Calculations on monoclinic Sc$_6$Te$_3$SeS$_2$ (010) (No. 12) (5.8 Å slab) with HSE12s yield a calculated band gap of 0.00 eV.

With GGA-PBEsol, we obtain for a neutral As vacancy in SrRh6GeAs3 (P-6m2) (33-atom cell) a density of states within about 0.4 eV of the Fermi level of 0.480 states/eV per atom.